Calculated properties

Compound, Space group, Functional, Remark, Enthalpy of mixing ΔH_mix from the Pmmm end members Ru₂NiCuAl₄ and W₂NiCuAl₄ [meV atom⁻¹]
Ru₃WNi₂Cu₂Al₈, Fmmm, DFT-PBEsol, doubtful: the cell and its end members may not have kept one structure, 65.68
RuW3Ni2Cu2Al8, Fmmm, DFT-HSE06, doubtful: it includes the strain energy of another functional's geometry, 57.98